First-principles data

| Compound | Symmetry | Method | Result |
|---|---|---|---|
| MgB2O7H6 | P4_2/n | HSE06 | calculated smallest direct band-gap energy E_g,dir 7.67 eV; calculated band gap in the presence of spin-orbit coupling 7.60 eV |
| KCsP | P-3m1 | r2SCAN+rVV10 | μ_0M 0.005 T; spin polarization at E_F -73 % |
| V2NpNa3S6 | C2/m | r2SCAN shifted to the HSE06 gap | calculated E_onset − E_g 0.07 eV; photon energy at which the direct absorption coefficient reaches 10 μm⁻¹ 1.00 eV; linear absorption coefficient (direct transitions, 589 nm) 8.2 per μm; photovoltaic efficiency limit of a 0.5 μm film from direct optical transitions 25.7 % |
| BiPaCl2F6 | Pmmn | r2SCAN+rVV10 | mean Bader charge on bismuth atoms 2.02 e; mean Bader charge on protactinium atoms 3.30 e; mean Bader charge on chlorine atoms -0.57 e; mean Bader charge on fluorine atoms -0.70 e |
| calciborite (CaB2O4) | - | r²SCAN | splitting of the top two valence bands 0.00 eV |
| Zn2Pt2Ba3As4 | P-3m1 | r2SCAN+rVV10 | color coordinate L* 65; CIELAB a* (+ red, − green) 3; b* (CIELAB color) 5; chroma C* 6 |
| Al5CoTa | P4/mmm | r²SCAN | abs(C_Q) for Co 29.9 MHz; highest-frequency Co NQR line 6.40 MHz |
| Zn2LaBaGe2 | P-3m1 | r²SCAN | reflectivity (450 nm) 40 %; reflectivity (550 nm) 42 %; reflectivity (633 nm) 50 %; reflectivity (650 nm) 50 % |
| YMo6Se4S4 | P1 | r²SCAN | incompressibility 65 GPa |
| ZnICl | Cmmm | r2SCAN+rVV10 shifted to the HSE06 gap | RI at 589 nm (along a) 1.83; real part of the refractive index for E ∥ b at 589 nm 1.97; index of refraction along c at a wavelength of 589 nm 2.07 |
| antiperovskite SnMn3N | - | r²SCAN | Im ε_inter at ħω = 0.5 eV 70; Im ε_inter at ħω = 0.75 eV 48; Im ε_inter at ħω = 1 eV 39; Im ε_inter at ħω = 1.25 eV 27; Im ε_inter at ħω = 1.5 eV 23; Im ε_inter at ħω = 2 eV 18 |
| Sn4BaTe5 | Immm | r2SCAN+rVV10 | electron effective mass m* 0.14 m_e |